Simulation summary

Calculations on a single Mg adatom on the Cu(100) surface with r²SCAN+rVV10 (remark: this method missed its lab check on metal adatoms) yield an adsorption energy relative to the free atom (negative = bound) of -2.045 eV.